Task: estimate the SG4 result for Zn₂Hg₄PbCdTe₈ (Cm) (remark: doubtful: it includes the strain energy of another functional's geometry).
Answer: heat of formation -0.2 eV atom⁻¹

Task: estimate the WC result for Al₄SbAs₃ (Amm2) (remark: doubtful: it includes the strain energy of another functional's geometry).
Answer: heat of formation -0.3 eV atom⁻¹